DFT results

| Crystal | Space group | System | Theory | Remark | Electron affinity [eV] |
|---|---|---|---|---|---|
| tetragonal Rb<sub>2</sub>KTcO<sub>4</sub> | I-4, no. 82 | (100) slab, 6.3 Å slab | WC | - | 1.77 |
| monoclinic Pb<sub>2</sub>HgO<sub>2</sub>Cl<sub>2</sub> | C2/m, no. 12 | 2D sheet, 2-layer stack | r2SCAN+rVV10 | - | 3.28 |
| Rb<sub>2</sub>NbO<sub>3</sub>F | - | film, in (100) orientation,, approx. thickness 10 Å, Na instead of the outermost Rb | HSE06 hybrid DFT | - | 3.33 |
| rhombohedral Ag<sub>2</sub>ZrCl<sub>6</sub> | R-3, no. 148 | (0001) slab, 11.7 Å slab | HSE12s | - | 4.11 |
| orthorhombic Sr<sub>2</sub>OTe | Cmcm, no. 63 | (110) slab, 16.2 Å slab | HSE06 hybrid DFT | - | 2.32 |
| monoclinic Cs<sub>2</sub>TiF<sub>4</sub>Cl<sub>2</sub> | C2/m, no. 12 | (010) slab, 13.7 Å slab | GGA-PBEsol | - | 3.83 |
| tetragonal Ba<sub>2</sub>CrO<sub>3</sub>F | P4/nmm, no. 129 | (100) slab, 9.8 Å slab | r2SCAN meta-GGA | - | 1.10 |
| AgMnO2 | C2/m | (100) surface, 10.7 Å film | GGA-PBEsol | not the ground state | 4.52 |
| tetragonal ordered PbSe<sub>0.8</sub>Te<sub>0.2</sub> | I4/mmm, no. 139 | (100) slab, 8.7 Å slab | DFT-LDA | - | 4.11 |
| monoclinic VSi<sub>2</sub>O<sub>6</sub> | C2/c, no. 15 | (001) slab, 5.0 Å slab | r2SCAN+rVV10 | - | 5.04 |
| beta-BiFeO3 | Pnma | (100) surface, 11.1 Å film | r2SCAN meta-GGA | not the ground state | 4.72 |
| triclinic RbSbS<sub>2</sub> | P-1, no. 2 | (001) slab, 11.5 Å slab | TM | - | 2.68 |
| monoclinic ordered Cd<sub>0.5</sub>Zn<sub>0.5</sub>S | Cm, no. 8 | (010) slab, 9.8 Å slab | r2SCAN meta-GGA | - | 3.88 |
| monoclinic ordered Cs<sub>0.6</sub>Rb<sub>0.4</sub>I | C2/m, no. 12 | (100) slab, 22.9 Å slab | HISS | - | 1.64 |
| monoclinic Ag<sub>2</sub>HgSiS<sub>3</sub>Te | Cm, no. 8 | (010) slab, 11.9 Å slab | GGA-PBEsol | - | 4.65 |
| Hf<sub>3</sub>S<sub>4</sub>Se<sub>2</sub> | - | vanadium replacing hafnium in a sheet, on 1 of 12 sublattice sites | HSE06 hybrid DFT | - | 5.41 |